compound  symmetry  case  functional  result
ScVO3  Pnma  neutral O vacancy (site 2 of 2), 40-atom cell  r2SCAN  net spin moment of the cell 16 μB; largest spin moment on one atom 1.602 μB
Au2ZnSiSe4  Pmn21  -  HSE06  volume 25.2 Å³/atom